Simulation summary

Crystal	Functional	Remark	Distance to the nearest Ti atom (at the easiest hop's saddle) [Å]	Height above the clean surface's outermost atom (at the easiest hop's saddle) [Å]	Magnitude of its Hirshfeld spin moment (at the easiest hop's saddle) [μB]
one adsorbed Ir atom on an Ti(0001) substrate	DFT (PBEsol)	the program warned about an electronic state	2.31	1.64	0.00